Computed values

Calculations on Zr₁₁Co₄In₉ (space group Cmmm) with r2SCAN yield a Bader partial charge averaged over Zr sites of 1.14 e, a Bader partial charge averaged over Co sites of -1.33 e and a Bader partial charge averaged over In sites of -0.80 e.
With r2SCAN, we obtain for Mg₃In₅ (space group I4/mmm) a CIELAB lightness of 95, an a* (CIELAB colour) of 0.00, a CIELAB b* of 0.00 and a CIELAB chroma C* of 0.00.
With r2SCAN, we obtain for KCN₇ (space group P2₁/c) a shortest N–N bond length of 1.13 Å, a distance between the nearest carbon and nitrogen atoms of 1.33 Å and a distance between the nearest potassium and nitrogen atoms of 2.84 Å.
Calculations on SrScIrO₆ (space group P312) with r2SCAN yield a distance between the nearest iridium and oxygen atoms of 1.90 Å, a distance between the nearest scandium and oxygen atoms of 2.09 Å and a distance between the nearest strontium and oxygen atoms of 2.52 Å.